DFT results

formula, symmetry, functional, remark, result
AlGaSb2(110)–Rh interface, -, r2SCAN with HSE06 band edges, this method failed a lab check: a barrier's change between two contacts on one III–V crystal; this method failed a lab check: a barrier's change between two nitrides or other such compounds on Si or Ge, Schottky barrier height for electrons 0.465 eV; Schottky barrier height for holes 0.383 eV
rock-salt HoN(100)/scheelite CaWO4(001) heterointerface, -, r2SCAN+rVV10 with HSE06 band edges, 4f levels left out, valence band step from the substrate to the film 4.68 eV; conduction band step from the substrate to the film -0.0685 eV
cubic SrPd2(100)/tetragonal Cu2ZnGeS4(001), -, r2SCAN+rVV10 with HSE06 band edges, this method failed a lab check: a barrier's change between two metals on one substrate, Schottky barrier height for electrons 0.272 eV; Schottky barrier height for holes 1.39 eV
Co7NiSi16, "Fm-3m, no. 225", r2SCAN, -, net spin moment 0.0 Bohr magnetons per atom
MoSi2 on AlSb(001), -, r2SCAN with HSE06 band edges, this method failed a lab check: a barrier's change between two contacts on one III–V crystal; this method failed a lab check: a barrier's change between two nitrides or other such compounds on Si or Ge, Schottky barrier height for electrons 1.04 eV; Schottky barrier height for holes 0.527 eV
hexagonal Nb2AlC(0001)/hexagonal ZnO(10-10), -, r2SCAN+rVV10 with HSE06 band edges, this method failed a lab check: a barrier's change between two metals on one substrate, Schottky barrier height for electrons -0.0220 eV; Schottky barrier height for holes 2.54 eV
bcc Nb(110)/rocksaline MgMoN2(10-10), -, r2SCAN+rVV10 with HSE06 band edges, this method failed a lab check: a barrier's change between two metals on one substrate, Schottky barrier height for electrons 1.30 eV; Schottky barrier height for holes -0.0227 eV
film of monoclinic CuNbO3(110) on monoclinic Y2SiO5(10-1), -, r2SCAN+rVV10, -, work of separation 1.37 J/m²; closest atomic contact across the interface 1.92 Å; interface dipole Δ 0.988 eV
film of cubic CoSi(100) on tetragonal CdZnTe2(001) [zincblende (100)], -, r2SCAN+rVV10, this method failed a lab check: work of separation, work of separation 1.24 J/m²
Pm-3m FeNi3(100) on I4/mcm W5Si3(100), -, r2SCAN+rVV10, -, work of separation 3.68 J/m²; closest atomic contact across the interface 2.39 Å; ΔΦ (film relative to the substrate) 0.468 eV
film of hexagonal PdTe(10-10) on hexagonal LaSeF(10-12), -, r2SCAN+rVV10, -, closest atomic contact across the interface 2.68 Å; interface dipole Δ 1.16 eV
orthorhombic CaCl2(110)/cubic Si(100) heterointerface, -, r2SCAN+rVV10 with HSE06 band edges, -, valence band step from the substrate to the film -3.64 eV; conduction band step from the substrate to the film 2.28 eV
Fm-3m MgS(100) on Ia-3 Y2O3(110), -, r2SCAN+rVV10, -, work of separation 0.771 J/m²; closest atomic contact across the interface 2.01 Å; interface dipole Δ 1.34 eV
interface of Cd0.4375Mg0.5625S0.5625Te0.4375 with GaSb on a (110) InAs substrate, -, HSE06 + SOC, this method failed a lab check: barrier for electrons, conduction band step from the first layer to the second layer 0.0933 eV
interface of InPSb (Sb content 43.75%) with In0.125Al0.5625Ga0.3125Sb on a (001) In0.125Al0.875Sb substrate, -, HSE06 + SOC, -, conduction band step from the first layer to the second layer 0.897 eV; valence band step from the second layer to the first layer -0.154 eV; calculated band gap E_g of the first layer 0.455 eV; calculated band gap E_g of the second layer 1.20 eV
"film of body-centered tetragonal In(101) on hexagonal MoN(10-10), coincidence cell 4", -, r2SCAN+rVV10, -, work of separation 1.51 J/m²; closest atomic contact across the interface 2.24 Å; ΔΦ (film relative to the substrate) -0.436 eV
film of cubic C(100) on rhombohedral AlF3(01-12), -, r2SCAN+rVV10, -, work of separation 0.422 J/m²; closest atomic contact across the interface 2.55 Å; interface dipole Δ -0.309 eV
interface of In0.5Ga0.5As0.25P0.75 with GaAs on a (001) GaAs substrate, -, HSE06 + SOC, -, conduction band step from the first layer to the second layer -0.0445 eV; valence band step from the second layer to the first layer -0.283 eV; calculated band gap E_g of the first layer 1.63 eV; calculated band gap E_g of the second layer 1.30 eV
ML MoS2/TaC(100) interface, -, r2SCAN+rVV10, -, unrelaxed interfacial cleavage energy 0.825 J/m²; out-of-plane spacing between the 2D layer and the electrode 2.92 Å; contact work function 3.66 eV; vacuum level with the sheet relative to that without it 0.774 eV
"film of tetragonal TaMoN(001) on cubic SiC2N4(100), coincidence cell 2", -, r2SCAN+rVV10, -, closest atomic contact across the interface 2.19 Å
TiN on InP(001), -, r2SCAN with HSE06 band edges, this method failed a lab check: a barrier's change between two contacts on one III–V crystal; this method failed a lab check: a barrier's change between two nitrides or other such compounds on Si or Ge, Schottky barrier height for electrons 0.330 eV; Schottky barrier height for holes 1.01 eV
Pnma Cs2S(001) on F-43m CdS(100), -, r2SCAN+rVV10, -, work of separation 0.290 J/m²; closest atomic contact across the interface 3.33 Å; interface dipole Δ -2.66 eV
monolayer PtSTe stacked on monolayer MoTe2, -, r2SCAN+rVV10, -, binding energy per unit area 15.7 meV/Å²; d_interlayer 3.88 Å; interface dipole Δ -0.0184 eV
monoclinic BiO2(100)/orthorhombic AlGaN2(100) [wurtzite (11-20)] heterointerface, -, r2SCAN+rVV10 with HSE06 band edges, -, valence band step from the substrate to the film -1.13 eV; conduction band step from the substrate to the film -3.21 eV
"film of trigonal SiTe2(01-11) on fcc Cu(100), coincidence cell 3", -, r2SCAN+rVV10, -, work of separation 1.76 J/m²; closest atomic contact across the interface 2.44 Å; ΔΦ (film relative to the substrate) 0.168 eV
"olivine-type Ca2GeO4(100)/tetragonal BaS3(101) heterointerface, coincidence cell 2", -, r2SCAN+rVV10 with HSE06 band edges, -, valence band step from the substrate to the film -1.97 eV; conduction band step from the substrate to the film 1.03 eV
orthorhombic La3TaO7(110)/rhombohedral SnSb2Te4(0001) heterointerface, -, r2SCAN+rVV10 with HSE06 band edges, -, valence band step from the substrate to the film -1.42 eV; conduction band step from the substrate to the film 3.29 eV
orthorhombic Bi2SiO5(110)/cubic GaN(110) heterointerface, -, r2SCAN+rVV10 with HSE06 band edges, -, valence band step from the substrate to the film -0.991 eV; conduction band step from the substrate to the film -0.257 eV
Sn3Ge, "P-4m2, no. 115", r2SCAN, -, modulus of rigidity 29 GPa; Young's modulus E 72 GPa
"film of tetragonal Sn(101) on hexagonal K3As(0001), coincidence cell 2", -, r2SCAN+rVV10, this method failed a lab check: work of separation, work of separation 0.856 J/m²
hexagonal MoTe2(0001)/rhombohedral GaF3(0001) heterointerface, -, r2SCAN+rVV10 with HSE06 band edges, -, valence band step from the substrate to the film 7.08 eV; conduction band step from the substrate to the film 0.529 eV
a-Si0.6Ga0.4O1.8–GaN interface, -, r2SCAN with hybrid band edges, a learned potential made the glass; this method failed a lab check: barrier for electrons, conduction band offset (insulator relative to the semiconductor) 2.26 eV